With HSEsol, we obtain for SmAgO₂ in R3̄m an electronic dielectric constant of 4.30, a frequency of the softest optical mode at the Brillouin-zone center of 85 cm^-1 and a highest phonon frequency at Γ with the non-analytical term correction of 655 cm^-1.

Calculations on ZnNiFe4O8 in F-43m with r2SCAN+U yield a net magnetic moment μ of 1.29 μB per atom. In the lab, Zn0.5Ni0.5Fe2O4 (alloy, spinel, Fd-3m) shows a saturation moment per atom of 0.714 μB (low temperature).

With r2SCAN+rVV10 with independent particles and HSE06's gap, we obtain for ZnBe₃Se₄ in P4̄3m an Abbe number (νd) of 21.7.

With AMSET without the carriers' screening of phonons (r2SCAN's bands fitted to HSE06's, with spin-orbit coupling), we obtain for Zn₂GeTe₄ in I4̄2m an AMSET-calculated mobility at 600 K for a hole concentration of 10¹⁹ cm⁻³ of 35 cm²/Vs.

Calculations on hexagonal niobium disilicide with anisotropic Eliashberg theory in r2SCAN yield a Tc within anisotropic Migdal-Eliashberg theory at the r2SCAN level of 0.2 K. In experiments on it, the superconducting temperature is 0.13 K.

With DFT-r2SCAN, we obtain for zinc-blende GeSi in F-43m a density of 3.92 g/cm³, an energy relative to the most stable decomposition products of 13 meV per atom and a cohesive energy of 4.26 eV per atom.

With DFT-r2SCAN, we obtain for PbIn₃O₆ in R3̄ a net magnetic moment μ of 0.00 μB per atom.

Calculations on HfSnS₃ in Pnma with DD-r2SCANH with spin-orbit coupling yield a smallest vertical gap relative to the band gap Eg, both from DD-r2SCANH of 0.02 eV.

Calculations on CaAg₂Ge₂ in I4/mmm with DFT-PBEsol yield an incompressibility of 77 GPa.

Calculations on SrSc2F8 in C2/m with DFT-r2SCAN yield a r2SCAN-calculated ε_inf of 2.63.

Calculations on AgIn2AsTe2 in I-4m2 with DFT-HSE06 yield a calculated Eg of 0.47 eV.

With r2SCAN+rVV10, we obtain for Ba2GeSe in Cmcm (remark: without scattering by electrons; metallic, and in good metals electrons carry most of the heat; the lattice part leaves out scattering by electrons, so may be too high) an a-axis lattice thermal conductivity at room temperature (r2SCAN, phonon BTE) of 4.47 W/(m·K), a lattice thermal conductivity along the b axis at room temperature (BTE, r2SCAN) of 1.44 W/(m·K), a c-axis κ_lat at room temperature from first-principles Boltzmann transport (r²SCAN) of 4.59 W/(m·K), an isotopically pure average lattice thermal conductivity at room temperature (r2SCAN, BTE) of 3.54 W/(m·K) and a highest principal lattice thermal conductivity (LTC) at room temperature from an r2SCAN phonon BTE calculation of 4.59 W/(m·K).

With DFT-r2SCAN, we obtain for Zr2GaC in P63/mmc a cell volume per atom of 17.0 Å³/atom.

Calculations on orthorhombic calcium zirconate with r2SCAN+rVV10 yield a density of 4.65 g/cm³, an energy relative to the most stable decomposition products of -20 meV per atom and a cohesive energy of 7.00 eV per atom. In experiments on CaZrO3 (Pnma), the density is 4.621 g/cm³ (perovskite type, X-ray cell volume).

With r2SCAN+rVV10, we obtain for rocksalt yttrium monotelluride (NM calculation) an E_form of -1.53 eV per atom.

Calculations on SiTe (silicon monotelluride) in Pnma with DFT-HSE06 yield a calculated Eg of 0.33 eV. Measurements on SiTe (amorphous) find an optical gap of 1.24 eV (mobility edge to mobility edge transition, pump-probe reflectivity).